Simulation summary

DD-PBE0 gives H interstitial in amorphous In-Al-O (In:Al = 2:1) (remark: a learned potential made the glass; not checked against measurements) a standard deviation over sites of the transition level (+1/-1, counting only the hydride at -1) of 0.17 eV.
r²SCAN gives H interstitial in amorphous In-Ti-O (In:Ti = 5:1) (remark: a learned potential made the glass; not checked against measurements; the RPA puts such levels lower in energy; single trapped electrons weren't searched, and may be lower in hybrids; some of its traps are shallow in r2SCAN, and may ionise in a larger cell) a standard deviation over sites of the transition level (+1/-1) of 0.23 eV and a standard deviation over sites of the transition level (+1/-1, after any downhill hop at each charge) of 0.23 eV.